DFT results

| Compound | Symmetry | System | Theory | Remark | Result |
|---|---|---|---|---|---|
| Al4Ni3Mn | P4/mmm, #123 | - | r2SCAN with spin–orbit coupling | - | orbital moments (spins along c, Mn) 0.021 μB; orbital moments (spins along a, Mn) 0.013 μB |
| LaAu4As | F-43m | - | r²SCAN | - | field gradient Vzz (Au) -26.1 ×10²¹ V/m²; field gradient's asymmetry (Au) 0.00; quadrupole coupling size (Au) 345 MHz; highest NQR line (Au) 173 MHz |
| FeRuAl2 | I4/mmm | - | r²SCAN | - | mean Bader basin volume (Fe) 14.9 Å³; mean Bader basin volume (Ru) 25.5 Å³; mean Bader basin volume (Al) 6.0 Å³ |
| PtIr2Rh6 | C2/m, #12 | - | r²SCAN | - | field gradient Vzz (Ir) -0.69 ×10²¹ V/m²; field gradient's asymmetry (Ir) 0.64; quadrupole coupling size (Ir) 13.6 MHz; highest NQR line (Ir) 7.27 MHz; field gradient Vzz (Pt) -0.92 ×10²¹ V/m²; field gradient's asymmetry (Pt) 0.97 |
| Zn2NiIrO6 | P21/c | - | r²SCAN | - | Curie Weiss temperature -417 K |
| W2Se3S | P-6m2, #187 | - | HSE06 with spin–orbit coupling | - | undoped Seebeck coefficient (a, 600 K) -158 μV/K; undoped Seebeck coefficient (a, 900 K) -114 μV/K |
| GaMnGe | P4/nmm, #129 | neutral germanium vacancy, germanium chemical potential at its upper limit | r²SCAN | ends as Ga on Ge's site beside a vacancy of Ga | formation energy 0.96 eV |
| ZnCu2SiTe2Se2 | Fmm2, #42 | - | r²SCAN | - | rms displacement along one axis at 0 K (Cu) 0.052 Å; rms displacement along one axis at 0 K (Zn) 0.051 Å; rms displacement along one axis at 0 K (Si) 0.049 Å; rms displacement along one axis at 0 K (Te) 0.038 Å; rms displacement along one axis at 0 K (Se) 0.042 Å |
| Ag6SrF8 | R-3, #148 | - | r2SCAN with spin–orbit coupling | The undoped crystal's own electrons and holes change the coefficient by 10 μV/K or more up to 10¹⁸ per cm³ at 600 K and up to 10¹⁹ at 900 K, and the second set's often at heavier doping and lower temperature too. Those values, of which some even have their sign reversed, hang on the gap, and on giving electrons and holes the same relaxation time. r2SCAN usually makes a gap too narrow. HSE06 gives these bands a gap of 2.39 eV; The holes are so heavy that they may hop rather than move in bands, which the calculation assumes | undoped conductivity over relaxation time (a, 600 K) 0.00035 ×10¹⁸ per Ω m s; undoped conductivity over relaxation time (c, 600 K) 0.00034 ×10¹⁸ per Ω m s |
| Be2Si2AsP3 | C2, #5 | - | r2SCAN with spin–orbit coupling | - | undoped Seebeck coefficient (600 K) -11 μV/K |
| Ir2NbScSb2 | Pmn2_1, #31 | - | r2SCAN with spin–orbit coupling | The undoped crystal's own electrons and holes change the coefficient by 10 μV/K or more up to 10¹⁸ per cm³ at 600 K and up to 10¹⁹ at 900 K, and the second set's often at heavier doping and lower temperature too. Those values, of which some even have their sign reversed, hang on the gap, and on giving electrons and holes the same relaxation time. HSE06 gives these bands a gap of 0.94 eV | undoped Seebeck coefficient (300 K) -34 μV/K |
| MnPt5 | Cmmm | - | r2SCAN with spin–orbit coupling | - | orbital moments (spins along b, Mn) 0.031 μB; orbital moments (spins along c, Mn) 0.031 μB |